DFT results

Mn3Na3Si2O10 (Pm, #6) | r2SCAN+U | largest atomic moment: 3.20 μB | magnetisation: 0.20 T | lead of parallel spins over the best other order: -144 meV per magnetic atom